amorphous In-Ga-O with In:Ga = 1:1, Ga atom (bonded to 4 O at 1.84 to 1.89 Å) (the lower in coupling of 2 such), melt-quench model no. 4, without defects by DFT (r2SCAN) (remark: such values missed their lab check; a learned potential made the glass) -> quadrupole coupling C_Q of ⁷¹Ga -19.2 MHz, field-gradient asymmetry η 0.81
a-In–Ga–Zn–O with cation ratio In:Ga:Zn = 2:3:1, Ga atom (bonded to 4 O at 1.84 to 1.86 Å), melt-quench model no. 1, without defects by HSE06 on r²SCAN geometries (remark: such values missed their lab check; a learned potential made the glass) -> quadrupole coupling C_Q of ⁷¹Ga -7.9 MHz